Computed values

We ran GGA-PBEsol on La$_{2}$Zn$_{2}$AsSbO$_{2}$ (P4mm) ((001) in-plane biaxial strain of +2.4%) and found that its computed band gap is 0.00 eV. We ran HSE on InAlGa2As4 (Cm) and found that its computed band gap is 1.26 eV. When CaAl2Ge2 (C2/m) is calculated with TM, the computed band gap is 0.00 eV. When MgCu2GeTe4 (I-42m) is calculated with evGW@r²SCAN, the computed band gap is 0.63 eV. When Sc$_{3}$In$_{3}$Ga$_{2}$N$_{8}$ (P2/m) ((010) in-plane biaxial strain of +1.2%) is calculated with r²SCAN+D3(BJ)+SOC, the computed band gap is 1.65 eV. When SrAgZn2Al (Imm2) is calculated with r²SCAN, the computed band gap is 0.00 eV. We ran HSE on CsRbLi$_{2}$I$_{4}$ (Imm2) ((100) in-plane biaxial strain of -2%) and found that its computed band gap is 4.52 eV. We ran HSE on YLiO$_{2}$ (R$\bar{3}$m) and found that its computed band gap is 4.90 eV. We ran LDA on diamond (C) ((110) in-plane biaxial strain of -2.4%) and found that its computed band gap is 3.80 eV. In experiments on unstrained C (diamond, Fd-3m), the band gap is 5.4 eV (300 K). We ran BEEF-vdW on Sc$_{4}$Cu$_{3}$ (R$\bar{3}$m) (fixed Sc$_{4}$Ir$_{3}$ cell) and found that its computed band gap is 0.00 eV. When Li3Ga (Fm-3m) (-2.4% biaxial strain in the (110) plane) is calculated with HSE, the computed band gap is 0.00 eV. When AgGaSe2O8 (C2/m) (-3% biaxial strain in the (001) plane, other dimensions held) is calculated with HSEsol, the computed band gap is 3.22 eV. When CaTiPt$_{2}$Ga (I$\bar{4}$m2) is calculated with HSE, the computed band gap is 0.00 eV. We ran LDA (VWN) on TiNb$_{2}$Al$_{9}$ (Fmmm) (at a pressure of 10 GPa) and found that its computed band gap is 0.00 eV. We ran HSE on CaBa4Se3S2 (Cm) and found that its computed band gap is 2.94 eV. When Zn6Se2TeS3 (P1) is calculated with DSH, the computed band gap is 3.03 eV. When KMg$_{4}$As$_{3}$ (P4/mmm) (fixed KMg$_{4}$Sb$_{3}$ cell) is calculated with LDA, the computed band gap is 0.77 eV. When Ta3Ru (Fm-3m) (on the lattice of Ta3Nb) is calculated with HSEsol, the computed band gap is 0.00 eV. We ran HSE on BaSrInAsO6 (F-43m) and found that its computed band gap is 2.08 eV. We ran HSE on Al$_{4}$NP$_{2}$Sb (P3m1) (fixed Ga$_{4}$NP$_{2}$Sb cell) and found that its computed band gap is 0.00 eV. When ZnCdAl$_{2}$Br$_{8}$ (P1) is calculated with DD-r²SCANH, the computed band gap is 4.86 eV. When SeOF$_{2}$ (Pca2$_{1}$) (at a pressure of 4 GPa) is calculated with evGW@r²SCAN, the computed band gap is 6.92 eV. We ran HLE16 on LiScSTe (P3m1) and found that its computed band gap is 1.26 eV. When Ta$_{2}$TiNi (P4mm) (fixed Zr$_{2}$TiNi cell) is calculated with HSEsol, the computed band gap is 0.00 eV. We ran HSEsol+SOC on YAl$_{2}$ (P6$_{3}$/mmc) and found that its computed band gap is 0.00 eV. Measurements on YAl2 (Fd-3m) find a band gap of 0 eV (a metal, no gap). When Sn$_{4}$PbGeSi$_{2}$ (Cm) ((001) in-plane biaxial strain of -1.5%) is calculated with HSEsol, the computed band gap is 0.00 eV. When KNaTa$_{2}$O$_{6}$ (Fm$\bar{3}$m) ((001) in-plane biaxial strain of -3%) is calculated with GGA-PBEsol, the computed band gap is 2.23 eV. When Zn$_{2}$HgAsI$_{3}$ (Pm) ((010) in-plane biaxial strain of +1.6%) is calculated with sX-LDA, the computed band gap is 1.30 eV. When Al$_{7}$PSb$_{6}$ (I$\bar{4}$m2) is calculated with HSEsol, the computed band gap is 1.43 eV. When In$_{2}$Al$_{4}$P$_{3}$As$_{3}$ (P3m1) ((0001) in-plane biaxial strain of -2%) is calculated with LDA, the computed band gap is 0.44 eV. When K2CaCdSb2 (P-4m2) (+2.4% uniaxial strain along [100]) is calculated with DD-r²SCANH, the computed band gap is 1.58 eV. When VAuGa (P$\bar{6}$2m) (fixed VIrGa cell) is calculated with PBEsol+DMFT, the computed band gap is 0.00 eV.